At the DFT-r2SCAN level, FeRuRhGa (No. 216) shows a density of states at the Fermi energy of 0.38 per eV per atom.
At the DFT-r2SCAN level, Ta₂Nb₃ (No. 12) shows a Ta 5d projected DOS at the Fermi level (states/eV per Ta atom) of 1.07 and a Nb 4d projected DOS at the Fermi level (states/eV per Nb atom) of 1.05.
According to DFT-r2SCAN, CrPd₃H (No. 221) has a ħω_p of 4.22 eV, a √⟨v_F²⟩ of 3.64 ×10⁵ m/s and a resistivity–mean free path product (ρλ) of 12.3 ×10⁻¹⁶ Ω m².
At the DFT-r2SCAN level, Mg2Cu2Zn (C2/c) shows a Cu 3d electron count per atom (filled states) of 9.8, a normalized first moment of the occupied Cu 3d projected density of states about EF of -3.34 eV, a Zn 3d electron count per atom (filled states) of 10 and a normalized first moment of the occupied Zn 3d projected density of states about EF of -7.58 eV.
At the DFT-r2SCAN level, VCrCoIr (No. 47) shows a formation energy of -0.17 eV/atom.
At the DFT-r2SCAN level, La₂Ni₂SbP (No. 187) shows a mean atoms-in-molecules (AIM) charge on La of 1.55 e, a mean atoms-in-molecules (AIM) charge on Ni of -0.47 e, a mean atoms-in-molecules (AIM) charge on Sb of -0.85 e and a mean atoms-in-molecules (AIM) charge on P of -1.32 e.
At the r²SCAN+rVV10 shifted to the HSE06 gap level, In₂Sn₃F₈ (No. 15) shows a n(0) of 1.86, a high-frequency dielectric constant of 3.45, a refractive index at 589 nm of 1.95, a long-wavelength refractive-index anisotropy of 0.140, a 589 nm birefringence of 0.196 and a constringence of 12.
At the DFT-r2SCAN level, Sc₆ZrIn (No. 123) shows a formation energy of -0.14 eV/atom.
According to DFT-HSE06, C₈H₂O₃Cl₂ (No. 15) has a calculated min. direct gap of 3.51 eV and a calculated band gap in the presence of spin-orbit coupling of 3.51 eV.
According to DFT-r2SCAN, NbFePt₃ (No. 15) has a (ρλ)_max (worst transport axis) of 23.2 ×10⁻¹⁶ Ω m² and a degree of spin polarization of the current of -17 %.
According to r²SCAN+rVV10, Cs3ScAs2 (Ibam) has a VB1–VB2 splitting of 0.29 eV.
At the DFT-r2SCAN level, HfPt₇Ge₂ (No. 139) shows a Hf 5d projected DOS at the Fermi level (states/eV per Hf atom) of 0.18, a Pt 5d projected DOS at the Fermi level (states/eV per Pt atom) of 0.18, a Ge 4s projected DOS at the Fermi level (states/eV per Ge atom) of 0.045 and a Ge 4p projected DOS at the Fermi level (states/eV per Ge atom) of 0.22.
At the DFT-r2SCAN level, IrZnIn (No. 47) shows a density of states at the Fermi level with spin-orbit coupling of 0.29 per eV per atom.
At the r²SCAN shifted to the HSE06 gap level, LiBa₂TcN₄ (No. 11) shows a n(0) of 2.43, a high-frequency dielectric constant of 5.91, a refractive index at 589 nm of 2.61, a long-wavelength refractive-index anisotropy of 0.056, a 589 nm birefringence of 0.080 and a direct absorption onset at α = 1 μm⁻¹ of 2.75 eV.
According to r²SCAN shifted to the HSE06 gap, K₃PdH₅ (No. 127) has a n(E ⊥ c) at 589 nm of 1.80 and a refractive index along the c axis at 589 nm of 1.83.
According to DFT-r2SCAN, TiVW₆ (No. 123) has an Im ε_inter at ħω = 0.5 eV of 64, an Im ε_inter at ħω = 0.75 eV of 35, an Im ε_inter at ħω = 1 eV of 24, an Im ε_inter at ħω = 1.25 eV of 28, an Im ε_inter at ħω = 1.5 eV of 29 and an Im ε_inter at ħω = 2 eV of 23.